Q: What does r2SCAN on HSE06 geometries give for a Sc-for-Ga substitution adjacent to a Mn-for-Ga substitution in hexagonal gallium nitride (charge -1, spin 5/2, about Cs symmetry, nucleus: Ga with 4 N at 1.90 to 1.96 Å, 3.18 Å from the atom with the most spin, mean of 2 alike) (remark: the isotropic part lacks core polarization; in a test radical the isotropic part was over 25% off the all-electron value)?
A: The Fermi contact term for ⁶⁹Ga is 9.93 MHz and the ⁶⁹Ga anisotropic hyperfine parameter b (A∥ = a + 2b) is 0.53 MHz.